First-principles data

(101) La9Ga4 surface (space group I4/m, #87), 9.3 Å film by r2SCAN+D3(BJ)+SOC -> DOS near E_F (about ±0.2 eV) 1.079 states/eV per atom
MgZn6O7 (space group Cm, #8) by DD-r2SCANH -> calculated largest spacing between adjacent energy levels near the Fermi level 3.677 eV, calculated gap between the highest occupied and lowest unoccupied levels 3.677 eV